[PBE0-D3(BJ)//ωB97X-D3(BJ)] Ir(CH₂CHCH₂)(CO)₂ + CH₃CH₂I → Ir(CH₂CHCH₂)(C₂H₅)I(CO)₂ (gas phase, oxidative addition) (remark: the same calculation in ωB97M-V missed its lab check on transition metals' reaction enthalpies; the path may end in a higher isomer of the product): reaction enthalpy at 298 K = -83.6 kJ/mol
[PBE0-D3(BJ)//ωB97X-D3(BJ)] SiBr₄ + CH₃SH → SiBr₃SCH₃ + HBr (gas-phase protonolysis): reaction enthalpy at 298 K = 11.3 kJ/mol
[ωB97M-V//ωB97X-D3(BJ)] Co(CH₂CHCH₂)(CO)₃ + (CH₃)₃CNH₂ → Co((CH₃)₃CNH)(CO)₃ + CH₃CHCH₂ (protonolysis, gas phase) (remark: this method missed its lab check on transition metals' reaction enthalpies; a ground state's spin is unsure): reaction enthalpy at 298 K = 51.0 kJ/mol, Gibbs energy of reaction at 100 °C and 1 bar = 34.7 kJ/mol, Gibbs energy of reaction at 200 °C and 1 bar = 31.3 kJ/mol, Gibbs energy of reaction at 300 °C and 1 bar = 28.0 kJ/mol, Gibbs energy of reaction at 400 °C and 1 bar = 24.8 kJ/mol
[r2SCAN-D4//ωB97X-D3(BJ)] the gas-phase ligand exchange Rh(hfac)(CO)2 + Zn(C2H5)2 → Rh(C2H5)(CO)2 + Zn(C2H5)(hfac), hfac: hexafluoroacetylacetonate (remark: not checked against measurements): reaction enthalpy at 298 K = -6.4 kJ/mol
[PBE0-D3(BJ)//ωB97X-D3(BJ)] gas-phase ligand exchange ScCp2Cl + Zn(C2H5)2 → Sc(C2H5)Cp2 + Zn(C2H5)Cl (remark: not checked against measurements): reaction enthalpy at 298 K = 59.1 kJ/mol
[PBE0-D3(BJ)//ωB97X-D3(BJ)] the gas-phase protolysis IrHF5 + H2 → IrH2F4 + HF (remark: the same calculation in ωB97M-V missed its lab check on transition metals' reaction enthalpies; a species has a lower, rearranged form; strong spin-orbit coupling is left out): reaction enthalpy at 298 K = -143.5 kJ/mol
[ωB97M-V//ωB97X-D3(BJ)] the gas-phase protolysis Hf(N(CH3)2)4 + CH3OH → Hf(N(CH3)2)3(CH3O) + HN(CH3)2 (remark: this method missed its lab check on transition metals' reaction enthalpies): reaction enthalpy at 298 K = -71.7 kJ/mol, Gibbs energy of reaction at 100 °C and 1 bar = -77.1 kJ/mol, Gibbs energy of reaction at 200 °C and 1 bar = -78.3 kJ/mol, Gibbs energy of reaction at 300 °C and 1 bar = -79.3 kJ/mol, Gibbs energy of reaction at 400 °C and 1 bar = -80.3 kJ/mol
[ωB97M-V//ωB97X-D3(BJ)] gas-phase protolysis Ir(acac)(cod) + (CH3)2NNH2 → Ir(CH3N(CH3)NH)(cod) + Hacac, Hacac: acetylacetone (enol), acac: acetylacetonate, cod: 1,5-cyclooctadiene (remark: this method missed its lab check on transition metals' reaction enthalpies): reaction enthalpy at 298 K = 101.0 kJ/mol, Gibbs energy of reaction at 100 °C and 1 bar = 96.3 kJ/mol, Gibbs energy of reaction at 200 °C and 1 bar = 95.0 kJ/mol, Gibbs energy of reaction at 300 °C and 1 bar = 93.7 kJ/mol, Gibbs energy of reaction at 400 °C and 1 bar = 92.3 kJ/mol
[ωB97M-V//ωB97X-D3(BJ)] Al(C₂H₄)(C₂H₅)₂ + HBr abstraction channel of the gas-phase Br + Al(C₂H₅)₃ reaction: reaction enthalpy at 298 K = 1.5 kJ/mol, Gibbs energy of reaction at 100 °C and 1 bar = -6.0 kJ/mol, Gibbs energy of reaction at 200 °C and 1 bar = -9.0 kJ/mol, Gibbs energy of reaction at 300 °C and 1 bar = -12.2 kJ/mol, Gibbs energy of reaction at 400 °C and 1 bar = -15.5 kJ/mol
[r2SCAN-D4//ωB97X-D3(BJ)] NbCl₅ + CH₃C(O)OH → Nb(CH₃C(O)O)Cl₄ + HCl (protonolysis, gas phase) (remark: the same calculation in ωB97M-V missed its lab check on transition metals' reaction enthalpies): reaction enthalpy at 298 K = -30.4 kJ/mol
[CCSD(T)//ωB97X-D3(BJ)] gas-phase ligand exchange SiH₃N(CH₃)₂ + CH₃CH₂OH → SiH₂(N(CH₃)₂)(OCH₂CH₃) + H₂: reaction enthalpy at 298 K = -106.7 kJ/mol
[CCSD(T)//ωB97X-D3(BJ)] W(CH₃)₅(NH₂) + NH₃ → W(CH₃)₄(NH₂)₂ + CH₄ (gas-phase protonolysis) (remark: the same calculation in ωB97M-V missed its lab check on transition metals' reaction enthalpies): reaction enthalpy at 298 K = -102.0 kJ/mol